DFT results

BaAu4In6 (No. 187), neutral H at an interstitial site, supercell of 33 atoms by PBEsol -> density of states within about 0.4 eV of the Fermi energy 0.359 states/eV per atom
ruthenium metal(10-11) surface, film thickness 6.1 Å by LDA -> vacuum work function 5.25 eV; vs measured: Ru (hcp, P63/mmc): work function = 4.7 eV